According to r²SCAN+rVV10, the ligand transfer Cl* + Hhfac → hfac* + HCl, which hands hfac to a top Hf atom (originally bonded to 4 O and 3 Cl) on chlorinated monoclinic HfO2(-111) surface at a Cl coverage of 9.2 nm⁻² (1.31 nm² cell) (remark: includes the strain of a crowded layer; the saddle may be that of another motion) has an O-Hf separation at the saddle point (bond formed in the reaction) of 2.11 angstrom, a H-Cl separation at the saddle point (bond formed in the reaction) of 1.32 angstrom, an interatomic H-O distance in the activated complex (bond cleaved by the reaction) of 1.58 angstrom and a lower limit of the imaginary vibrational frequency at the transition state of 35 cm⁻¹.